First-principles data

Crystal & Symmetry & System & Theory & Remark & Result \\
\hline
CH3 adsorbed on Al-terminated θ-CuAl2(001) precovered with 15.7 Al per nm² & - & slab area 1.46 × 10⁻¹⁴ cm² per cell & optB88-vdW//rev-vdW-DF2 & the same calculation in rev-vdW-DF2 missed its lab check on clean surfaces & energy of adsorption (negative = exothermic) -2.38 eV; ΔΔE_ads vs. clean surface (positive = weaker binding) -0.08 eV \\
rhodium aluminide (RhAl) & #221 & nitrogen interstitial migration, highest saddle point along the three-dimensional migration path, N adjacent to 2 Al and 2 Rh & r²SCAN & - & net Bader charge of nitrogen -1.82 e; N Bader volume 10.7 Å³ \\
adsorbed tantalum cluster of 2 atoms on clean monoclinic HfO$_{2}$(-111) & - & lowest-energy 3D or upright configuration & r2SCAN+rVV10 & the heaped form may be barely stable, or a saddle & minimum Ta–Ta distance within the cluster 2.34 angstrom; closest contact with a surface O atom 2.19 angstrom; total Bader charge of the cluster 0.55 e; net spin magnetisation of the cluster by Hirshfeld partitioning 0.6 μB; adhesion energy of the cluster to the support, without cluster relaxation energy (positive = attractive) 2.98 eV \\
reactant-side complex (gas-phase protolysis, CuI + N$_{2}$H$_{4}$ → Cu(NH$_{2}$NH) + HI) & - & in the singlet electronic state & r2SCAN-D4//ωB97X-D3(BJ) & not checked against measurements & H(298 K) − ΣH(free reactants, 298 K) -166.4 kJ mol⁻¹ \\
gas-phase electron-impact dissociative ionization e + HNSi → NH⁺ + Si + 2e & - & parent molecule: iminosilylene & CCSD(T)//ωB97X-D3(BJ) & not checked against measurements; a ground state's spin is unsure; spin-contaminated & thermodynamic threshold energy at 0 K 19.98 eV \\
NO_Se defect in free-standing single-layer 2H-MoSe$_{2}$ & - & - & HSE06 & the same atoms are lower as another defect; a lower bound, as the guest's own compounds aren't counted; not checked against measurements & neutral-defect formation energy (molybdenum-rich, N from gaseous N$_{2}$, O from gaseous O$_{2}$) 0.43 eV; neutral-defect formation energy (selenium-rich, N from gaseous N$_{2}$, O from gaseous O$_{2}$) 1.58 eV \\
α-cristobalite SiO$_{2}$ (101) with silanol number α$_{OH}$ = 4.9 nm⁻² (single silanols) & - & adsorbed product of the step O-SiH(NMe2)2* + H2O → O-SiH(NMe2)(OH)* + HNMe2 (earlier: SiH(NMe2)3 binds at O-H and loses NMe2 as HNMe2), surface concentration Γ = 0.61 nm⁻² & r2SCAN on r2SCAN+rVV10 geometries & the product may have lower forms & ΔVL on adsorption with respect to the adsorbate-free substrate -0.28 eV \\
Si$_{0.5}$Ge$_{0.5}$(100) surface with OH bound to the Si atom and H to the Ge atom of each dimer, on alternating sides of the row & - & surface Si atom (bonded to 2 Ge, and to 2 O of the adsorbate; 4.3 Å below the adsorbate-free surface's top heavy atom) beside reacted O3 (split into 3 × O (on Si)), surface concentration Γ = 0.82 nm⁻² & HSE06 ΔSCF on r2SCAN+rVV10 geometries & one random arrangement of the alloy; other products may be lower & binding energy E$_{b}$ of the silicon 2p3/2 level with respect to the vacuum level of the surface without adsorbates (calibrated to one measured line) 105.06 eV; binding energy offset of the silicon 2p3/2 photoemission peak from the substrate's own peak 1.33 eV \\
gaseous Ni(CO)3 & - & name: tricarbonylnickel & ωB97M-V//ωB97X-D3(BJ) & - & energy of the optimised cation relative to the vertically ionised molecule -0.64 eV; energy of the relaxed anion relative to the anion at the neutral geometry -0.15 eV \\
HCl/AlN(10-10) (3.2 molecules nm⁻² adsorbed on the clean surface) & - & reaction HCl(g) → HCl(surface, split or whole), periodic surface cell, 0.93 nm² in area & RPA@PBEsol//r2SCAN+rVV10 & not checked against measurements & avg. reaction energy, zero to current coverage -3.35 eV \\
gas-phase dissociative electron attachment e⁻ + EtOH → CH2CH2OH⁻ + H & - & parent molecule: ethanol & r2SCAN-D4//ωB97X-D3(BJ) & not checked against measurements & thermodynamic threshold energy at 0 K 3.64 eV \\
dissociative electron capture by Mo(CO)3(PF3) in the gas phase giving Mo(CO)3 + PF3⁻ & - & - & r2SCAN-D4//ωB97X-D3(BJ) & not checked against measurements & thermodynamic threshold energy at 0 K 1.65 eV \\
dissociation of adsorbed BCl$_{3}$ into adsorbed BCl$_{2}$ and Cl on Rh(211) & - & - & harmonic transition-state theory on RPBE//rev-vdW-DF2 & - & log10(k$_{f}$/s⁻¹) at 200 °C 12.0; log10(k$_{f}$/s⁻¹) at 300 °C 12.1; log10(k$_{f}$/s⁻¹) at 400 °C 12.2; log10 of the reverse rate constant in s⁻¹ at 300 °C, per site at unit coverages 6.0; log₁₀ of the surface reaction probability per collision from the gas phase at 300 °C 0.0 \\
hydroxylated α-Al$_{2}$O$_{3}$(0001) slab carrying 15.3 bridging OH groups per square nanometer of surface & - & Hf atom (bonded to 4 I, and to 3 O of the surface) of intact adsorbed HfI4, surface concentration Γ = 0.73 nm⁻² & PBEsol ΔSCF on r2SCAN+rVV10 geometries & not checked against measurements; less sure for a transition metal in a compound & E$_{B}$(Hf 4f7/2) − E$_{B}$(Hf 4f7/2 of Hf bonded to 4 I in gas-phase HfI$_{4}$) -2.09 eV \\
beta-trisilicon tetranitride & - & zinc substituting for silicon, direction-averaged, q = -2, n$_{def}$ = 1e20 cm⁻³, carrier-phonon scattering not included & PBEsol (partly with r2SCAN force constants) + T-matrix and Boltzmann transport & the same calculation in r2SCAN missed its lab check on dopants that give free carriers; the defect's scattering is probably a little low; may not be converged in the phonon mesh; this method makes the pure crystal's conductivity far too high & extra thermal resistivity at T = 300 K 9.4 m K/kW \\
a-InGaZnO$_{4}$ & - & O atom (bonded to 1 In and 3 Zn; 2.65 Å from the defect) at an O vacancy holding one H (charge -1; as H on metal; the missing O was bonded to 1 In and 3 Zn; nearest metals Zn at 1.7 Å, Zn at 1.9 Å, Zn at 2.6 Å, In at 3.1 Å and Ga at 3.3 Å) & HSE06 on r2SCAN geometries & such values missed their lab check; a learned potential made the glass; metals trap two of the electrons, and in HSE06 such forms are almost never as stable as charge +1 & ¹⁷O C_Q -1.70 MHz \\